Calculated properties

r²SCAN+D3(BJ) gives CdSbO2F (P21/m) (-0.5% biaxial strain in the (100) plane) a lattice constant a of 5.308 Å, a lattice constant b of 3.923 Å, a lattice constant c of 7.377 Å, a density of 6.211 g/cm³, a mean distance to the nearest neighbour of 2.055 Å and a shortest distance from O to its first shell of neighbours of 1.956 Å.